Within r2SCAN + harmonic transition-state theory, oxygen vacancy near the interface of (0001)-oriented GaN with Al2SiO5 (0.8 Å into the amorphous Al2SiO5 from interface 1, the Ga face, (0001), of GaN against Al2SiO5, total charge 0, reaction: the O vacancy + H2 → 2 H on its cations) (remark: one path at one site in one model; only H's modes are counted, with one too many at the saddle; no tunnelling; not checked against measurements) is found to have a H/D KIE for the reverse step at 125 °C of 1.5 and a H/D KIE for the reverse step at 400 °C of 1.2.
Within r2SCAN + harmonic transition-state theory, a Si dangling bond (backed by three Si) near the interface of HfO2 on Si(001) (0.7 Å into the Si from interface 2, the lower (001) face of Si against HfO2, total charge -1, reaction: Si-H + H in a bond of the channel → bare Si + H2) (remark: one path at one site in one model; only one step of a longer route, starting from an intermediate; the products have a lower arrangement; only H's modes are counted; no tunnelling; the same calculation in HSE06 missed its lab check) is found to have a H/D KIE for the reverse step at 125 °C of 2.4 and a H/D KIE for the reverse step at 400 °C of 2.2.